Simulation summary

* CHF3 adsorption complex on clean Ru(0001), molecularly adsorbed at 0.99 per nm²: r2SCAN+rVV10 (remark: this method missed its lab check) adsorbate binding energy Eb (more negative = stronger binding) -0.28 eV
* 1,2,4-triazole adsorbed on amorphous Si3N4 with 4.3 NH2 and 4.3 NH per nm², molecularly adsorbed at 0.86 per nm²: ωB97M-V//r2SCAN+rVV10 (remark: not checked against measurements; one small patch, and a learned potential made the glass; the surface is metastable, as it has a lower form) adsorbate binding energy Eb (more negative = stronger binding) -1.11 eV
* amorphous SiO2 bearing 4.1 Si-CH3 per nm², with adsorbed H2, molecularly adsorbed at 0.69 per nm²: HSE06-D3//r2SCAN+rVV10 (remark: not checked against measurements; one small patch, and a learned potential made the glass) adsorbate binding energy Eb (more negative = stronger binding) -0.12 eV
* MoCl4 adsorbed on Mo(111): r2SCAN+rVV10//rev-vdW-DF2 (remark: the same calculation in rev-vdW-DF2 missed its lab check; some starts fell apart, so it may be short-lived) adsorption energy ΔE_ads (exothermic negative) -5.83 eV, formation energy relative to Mo(s), HCl(g) and H2(g) -6.66 eV